Calculated properties

Crystal & Symmetry & Functional & Calculated smallest direct gap [eV] \\
\hline
TiGeO4 & I-4m2 & TASK & 3.529 \\